{"formula": "surface reaction HCl* + O* → OH* + Cl* on the Mo(111) surface", "xc": "harmonic transition-state theory on optB88-vdW//rev-vdW-DF2", "remark": "the same calculation in rev-vdW-DF2 missed its lab check on barriers; no saddle, as the path falls straight to the products; a reactant or product has no intact minimum", "log10 of the backward rate constant in s⁻¹ (300 °C, per site at unit coverages)": -1.1}